HSE06 gives an interface-adjacent In vacancy in the Al₂O₃/In₀.₅Ga₀.₅As(001) heterostructure with a cation-terminated In₀.₅Ga₀.₅As surface (0.3 Å into the In0.5Ga0.5As from interface 2, the lower cation-terminated (001) face of In0.5Ga0.5As against Al2O3, at a site bonded to 2 As + 3 O) (remark: one site in one model; one charge is only metastable; includes a wider rearrangement of the stack; this method missed its lab check) a transition level above valence band of In0.5Ga0.5As (-2/-3) of 0.81 eV, a transition level below conduction band of In0.5Ga0.5As (-2/-3) of -0.29 eV, a transition level above valence band of amorphous Al2O3 (-2/-3) of 2.74 eV and a transition level below conduction band of amorphous Al2O3 (-2/-3) of 2.70 eV. HSE06 gives a near-interface V_As in a pseudomorphic In₀.₅Ga₀.₅As/InP(001) heterostructure (6.6 Å into the In0.5Ga0.5As from interface 1, at a site bonded to 2 Ga + 2 In) (remark: one site in one model; a metastable level; this method missed its lab check) a transition level above valence band of In0.5Ga0.5As (+3/+2) of 0.03 eV, a transition level below conduction band of In0.5Ga0.5As (+3/+2) of 0.48 eV, a transition level above valence band of InP (+3/+2) of 0.50 eV and a transition level below conduction band of InP (+3/+2) of 0.82 eV.